Within hybrid DFT (HSE06), a Ti<sub>Cu</sub> center in delafossite copper indium oxide (site fraction 1/7) (remark: doubtful: the moment doesn't fit the electron count, so bands are partly filled on this k-mesh) is found to have a theoretical widest gap in the density of states around E<sub>F</sub> of 0.914 eV, a theoretical HOMO-LUMO energy gap ΔE<sub>HL</sub> of 0.000 eV, a total magnetic moment per cell of 2.75 μB and a highest spin moment of any atom of 1.640 μB. A Zn<sub>Ni</sub> center in NiCuSn<sub>2</sub> intermetallic (space group Pmma, orthorhombic) (site fraction 1/8) was studied in DFT (LDA), where its mean density of states in a window of roughly ±0.4 eV centred on E<sub>F</sub> equals 0.469 states/eV per atom. Within DFT (r2SCAN), a (100)-oriented surface of SrIn<sub>2</sub>Bi intermetallic (space group Pmmn, orthorhombic) (7.3 Å thick layer) is found to have a mean distance to the closest neighbouring atom of 3.129 Å, a film thickness measured between the outermost atomic centers of 5.635 Å and a minimum nearest-neighbour distance of 2.995 Å. Within hybrid DFT (HSE06), a N<sub>i</sub><sup>0</sup> center in BaPtAuAs<sub>2</sub> (barium platinum gold arsenide) (space group P4/nmm, tetragonal) (supercell size: 30 atoms) is found to have a mean density of states in a window of roughly ±0.4 eV centred on E<sub>F</sub> of 0.279 states/eV per atom. Within DFT (r2SCAN), Ba<sub>5</sub>ZnIn<sub>2</sub> intermetallic (space group Pbam, orthorhombic) is found to have a formation enthalpy of -0.33 eV/atom. A Cl<sub>Se</sub> center (next to 1 Mg and 3 Sc) in MgYSc<sub>4</sub>Se<sub>8</sub> (magnesium yttrium scandium selenide) (space group R3m, rhombohedral) (site fraction 1/16) was studied in DFT (LDA), where its mean density of states in a window of roughly ±0.4 eV centred on E<sub>F</sub> equals 0.562 states/eV per atom. Within SevenNet-l3i5 (machine-learned potential), Sn substituting for In in Ag2InSe2S (space group Cc) (1 in 6) is found to have a substitution energy E<sub>sub</sub> of -0.24 eV. A (110)-oriented surface of Ca<sub>2</sub>In<sub>2</sub>Bi<sub>3</sub> intermetallic (space group C2/m, monoclinic) (8.7 Å thick layer) was studied in HSE03, where its mean density of states in a window of roughly ±0.2 eV centred on E<sub>F</sub> equals 0.484 states/eV per atom.